Computed values

r2SCAN run on CTa (Fm-3m), interstitial Be diffusion finished: net atomic charge of Be from Bader analysis, lowest-energy state = 1.57 e, Be magnetic moment in the lowest-energy configuration = 0 μ_B, defect relaxation volume in the ground state = 8.3 Å3, shortest Be–C interatomic distance in the most stable configuration = 1.83 Å, shortest Be–Ta interatomic distance in the most stable configuration = 2.22 Å
r2SCAN run on MoP (P-6m2), Be interstitial (Be_i) finished: net Bader charge of beryllium = 1.47 e, local magnetic moment on Be = 0 μ_B, relaxation volume = 6.2 Å3, shortest beryllium-phosphorus distance = 2.02 Å, shortest beryllium-molybdenum distance = 2.46 Å
r2SCAN run on Si2Ta (P6222), Be interstitial (Be_i) finished: net Bader charge of beryllium = 1.31 e, local magnetic moment on Be = 0 μ_B, relaxation volume = 9.2 Å3, shortest beryllium-silicon distance = 2.04 Å, shortest beryllium-tantalum distance = 2.61 Å
r2SCAN run on AuAl2 (Fm-3m), Be on Al's site finished: net Bader charge of beryllium = 1.47 e, local magnetic moment on Be = 0 μ_B, relaxation volume = -5.2 Å3, shortest beryllium-gold distance = 2.56 Å, shortest beryllium-aluminum distance = 2.96 Å
r2SCAN run on Ti3SiC2 (P63/mmc), Be on Ti's site, the lowest of the inequivalent sites finished: net Bader charge of beryllium = 1.66 e, local magnetic moment on Be = 0 μ_B, relaxation volume = -2.0 Å3, shortest beryllium-carbon distance = 1.85 Å
r2SCAN run on zinc-blende AsGa (F-43m), complex formed by As on the Ga site and Be replacing Ga (As_Ga–Be_Ga), charge -1, atom: Be with 4 As at 2.29 Å, part of the defect finished: ground-state Bader charge of Be = 1.54 e
r2SCAN run on Os (P63/mmc), Be diffusion via vacancies, on the Os sublattice, in a pair with one Os vacancy finished: Bader charge on Be at the saddle point = 1.58 e, local magnetic moment on Be in the transition state = 0 μ_B, V_rel (saddle point) = -5.9 Å3, d_min(Be-Os) at the TS = 2.35 Å
r2SCAN run on AlN2Ti (I41/amd), interstitial Be diffusion, atomically ordered alloy finished: net atomic charge of Be from Bader analysis, lowest-energy state = 1.65 e, Be magnetic moment in the lowest-energy configuration = 0 μ_B, defect relaxation volume in the ground state = 9.2 Å3, shortest Be–N interatomic distance in the most stable configuration = 1.67 Å, shortest Be–Al interatomic distance in the most stable configuration = 2.09 Å, shortest Be–Ti interatomic distance in the most stable configuration = 2.10 Å